Calculated properties

Rh6Ru2Cr in C2/m, biaxially strained by +2.4% in the (001) plane by r2SCAN+rVV10 → volume 13.8 Å³ per atom
PbHg5S6 in P3m1, on the lattice of PbCd5S6 by PBEsol → theoretical band gap 0.00 eV
ordered In0.5Ga0.5P in P3m1, biaxially strained by +3% in the (0001) plane by PBEsol → energy relative to the unstrained cell 18.60 meV/atom, mean in-plane stress, positive in tension 4.252 GPa
Mn5Fe2Co7 in P4/mmm by MEAM (force field) → lowest optical phonon at the zone centre (negative if imaginary) 57.89 cm⁻¹
Al8Ga4PtNiLa2 in I4/mmm by AM05 (remark: doubtful: it includes the strain energy of another functional's geometry) → formation energy -0.62 eV per atom
SnMgO2 in I4mm by HSE06+D3(BJ) → theoretical smallest direct gap 3.175 eV
Ga2Co4Fe3 in P-3m1 by HSE06 → volume 12.2 Å³ per atom
Ni3PtRuCo3 in Fmmm by MVS → theoretical band gap 0.00 eV
Cd8S5Se2Te in P3m1 by PET-OMat-S (machine-learned potential) → bulk modulus 48 GPa
Zn4Cd2S5Te in P3, biaxially strained by -4.5% in the (0001) plane by GW (G₀W₀@HSE06) → theoretical band gap 2.92 eV
Al4CuPtBa2 in Amm2 by PBEsol+U+SOC → density of states within about 0.2 eV of the Fermi level 0.532 states/eV per atom
SiO2 in P6222 by r²SCAN → lattice constant a 5.062 Å, lattice constant c 5.544 Å, density 2.433 g/cm³, mean distance to the nearest neighbour 1.609 Å, shortest distance from O to its first shell of neighbours 1.609 Å, longest distance from O to its first shell of neighbours 1.609 Å; vs lab value: a = 5.01, c = 5.446 Å (β-quartz), density 2.533 g/cm³ (β-quartz)
YbTaO4 in I41/amd by HSE06 (remark: 4f levels left out) → theoretical band gap 5.99 eV
cesium manganese bromide in P63/mmc, biaxially strained by -2% in the (0001) plane by HSE06 (remark: not the ground state; doubtful) → hole mass (harmonic mean over directions) 0.903 m_e
Sn4PbSe5 in C2/m by PET-OMat-S (machine-learned potential) → formation energy -0.46 eV per atom
FeAlO3 in R3c by CHGNet 0.3.0 (machine-learned potential) (remark: not the ground state; without LO-TO splitting) → highest zone-center phonon 685 cm⁻¹
Pd8CuNiIn6 in I4/mmm by PBEsol → density of states within about 0.4 eV of the Fermi level 0.497 states/eV per atom
Y3MnAl3Si2 in P-62m by PBEsol → formation energy -0.64 eV per atom
NiIr8 in I4/mmm by GFN1-xTB (tight binding) → volume 15.2 Å³ per atom
Be5Hg3S7Se in P3m1, (10-10) plane strained biaxially by +2.4%, remaining dimensions unchanged by PET-MAD-S 1.6+D3(BJ) (machine-learned potential) → energy relative to the unstrained cell 12.07 meV/atom, mean in-plane stress, positive in tension 4.195 GPa
Pt5Pd in C2/m, [010] axis strained uniaxially by -2.25% by EAM (force field) → volume 14.9 Å³ per atom
CdCl3 in C2 by M06-SX → theoretical band gap 4.58 eV
MnV3Zn2O8 in R-3m, biaxially strained by +1.5% in the (0001) plane by PBEsol+DMFT → largest lasting moment of a d shell in the paramagnet 4.616 μB, largest instantaneous moment of a d shell 4.660 μB
Ag3GeF7 in R3m, [11-20] axis strained uniaxially by -3% by PBEsol → electron effective mass 0.45 electron masses
CuPt5P in P4/mmm by optPBE-vdW → density of states within about 0.2 eV of the Fermi level 0.799 states/eV per atom
BiAgF4 in Pmn21 by PET-MAD-S 1.6 (machine-learned potential) → lowest optical phonon at the zone centre (negative if imaginary) 28.35 cm⁻¹
PtCoFe2La2B4 in C222, [001] axis strained uniaxially by -0.75% by HSE06 → theoretical band gap 0.00 eV
SrSbO3 in C2/m by SevenNet-l3i5 (machine-learned potential) → shear modulus (Hill average) 42.39 GPa, Young's modulus (Hill average) 113.9 GPa, Poisson's ratio (Hill average) 0.343, longitudinal speed of sound in a polycrystal 5.542 km/s, transverse speed of sound in a polycrystal 2.708 km/s, elastic Debye temperature 369.0 K
RuSc6Te2 in P-62m, -2.25% [1-100] uniaxial strain, lateral dimensions fixed by r²SCAN → mean distance to the nearest neighbour 2.805 Å, shortest distance from Sc to its first shell of neighbours 2.573 Å, longest distance from Sc to its first shell of neighbours 3.448 Å
CsGeTaS5 in P-1, (001) plane strained biaxially by +3.6%, remaining dimensions unchanged by r²SCAN → energy relative to the unstrained cell 9.757 meV/atom, mean in-plane stress, positive in tension 1.537 GPa
SnPd3Te6 in R3m by r²SCAN (remark: doubtful: it includes the strain energy of another functional's geometry) → formation energy -0.28 eV per atom
VNb7 in P4/mmm by r²SCAN → bulk modulus 176 GPa